First-principles data

| crystal | space group | system | method | remark | result | experimental value |
|---|---|---|---|---|---|---|
| orthorhombic lead dichloride (001) | - | 19.9 Å thick layer | LDA | - | calculated min. direct gap 2.736 eV | bulk PbCl2 (orthorhombic, Pnma): band gap 4.88 eV (298 K) |
| ordered Cs0.5Na0.5C | #57 | neutral carbon vacancy defect (VC) (5-fold site), supercell of 32 atoms | r2SCAN | doubtful: differences from other cells or methods may come from unequal k-meshes, smearings or other settings | maximum spin magnetic moment on a single atom 1.464 μ_B | - |
| Mg2V2O7 (magnesium pyrovanadate) | #12 | (110)-oriented surface, 10.1 Å thick layer | HSE06 | - | surface energy 0.49 J/m2 | - |
| AgIn | - | (100) film, about 13 Å thick (on the ordered crystal's own axes), with Sn for the outermost In | PBEsol | - | mean density of states in a window of roughly ±0.2 eV centred on EF 0.415 states/eV per atom | - |
| Co2ZrSi2 | #139 | gold incorporated on the silicon sublattice (AuSi), 1 in every 10 substituted | PBEsol | - | mean density of states in a window of roughly ±0.4 eV centred on EF 0.629 states/eV per atom | - |
| Si (elemental silicon) | - | bromine at a substitutional site (BrSi), 1 in every 54 substituted | r²SCAN+rVV10 | doubtful | substitution energy E_sub 2.63 eV | - |
| Ba2TiSe4 | - | (100) slab, roughly 7 angstroms thick, using the ordered phase's crystallographic axes | HSE06 | - | calculated min. direct gap 0.673 eV | - |
| Ca2MnSbO6 | #12 | neutral calcium on the antimony site (CaSb), 40-atom supercell, referenced to the pure elements | HSE06 | not the ground state; doubtful: it includes the strain energy of another functional's geometry | ΔEf 1.15 eV | - |